1. gaseous Ta(NH2)2⁻, triplet, anion of: diamidotantalum: ωB97X-D3(BJ) Ta–N distance (center to ligand) 2.026 Å, N–Ta–N interatomic angle 151 °
2. gaseous Ta(NtBu)(OH)⁺, doublet, cation of: (tert-butylimido)(hydroxo)tantalum: ωB97X-D3(BJ) Ta-N internuclear distance 1.717 Å, Ta-O internuclear distance 1.836 Å, angle subtended at Ta by N and O 107 °
3. gaseous Ta(NEt)F3, name: (ethylimido)trifluorotantalum: ωB97X-D3(BJ) Ta-N internuclear distance 1.747 Å, Ta–F distance (center to ligand) 1.886 Å, smallest F–Ta–F bond angle 110 °, widest F–Ta–F angle 111 °, angle subtended at Ta by F and N 108 °
4. the transition state of the gas-phase silylation Ta((CH3)3CN)(N(CH3)2)3 + SiH4 → Ta((CH3)3CN)(N(CH3)2)2(SiH3) + HN(CH3)2, singlet path: ωB97X-D3(BJ) Ta···N separation in the bond undergoing cleavage 2.13 Å, Ta-N Mayer bond order (breaking bond) 0.64, H···Si separation in the bond undergoing cleavage 1.96 Å, H-Si Mayer bond order (breaking bond) 0.61, incipient Ta–Si bond distance 3.96 Å, Mayer bond order of the forming Ta-Si bond 0.17